Calculated properties

## CsRbAuF₆ (Cm), +3% (010) biaxial strain, out-of-plane dimension fixed
PET-MAD-S 1.6 (machine-learned potential) results
wavenumber of the lowest-lying optical phonon at the Brillouin zone centre (negative if imaginary): 53.59 cm⁻¹

## cristobalite-type aluminium phosphate (I4̄), (001) in-plane biaxial strain of -3%
r2SCAN+rVV10 results
E_strain: 3.631 meV per atom
average in-plane normal stress (+ tensile, − compressive): -0.951 GPa

## PtPdNi2Si2 (P4mm)
r2SCAN results
electronic density of states near the Fermi level (within about 0.2 eV): 0.147 states/eV per atom

## beta-ErH2 (Fm-3m), +1% biaxial strain in the (110) plane
r2SCAN results
magnetic moment per atom: 0.9 μB/atom

## La₂YNi₂ (Cmmm)
PBEsol results
formation energy per atom: -0.2 eV per atom

## Ti₂Sn (P6₃/mmc), (0001) in-plane biaxial strain of -1.5%
r2SCAN results
electronic density of states near the Fermi level (within about 0.2 eV): 0.464 states/eV per atom
E_strain: 8.336 meV per atom
average in-plane normal stress (+ tensile, − compressive): -5.077 GPa

## Na8Se3S (Pm-3m)
HSE06 results
calculated band-gap energy: 3.1 eV

## V8Pd (I4/mmm), at 1.5 GPa
PBEsol results
cell volume per atom: 13 Å³ per atom